First-principles data

At the DFT (PBE) level, the (0 0 1) surface of rock-salt tin monophosphide (Fm-3m) (thickness t = 22.4 Å) shows a mean nearest-neighbour (NN) spacing of 2.739 Å, a vertical distance between the film's topmost and bottommost nuclei of 19.55 Å and a smallest interatomic separation of 2.695 Å.
At the DFT (PBE) level, the (0 1 0) surface of Zr2CoP (P21/m) (thickness t = 5.5 Å) shows a mean nearest-neighbour (NN) spacing of 2.430 Å, a vertical distance between the film's topmost and bottommost nuclei of 3.728 Å and a smallest interatomic separation of 2.238 Å.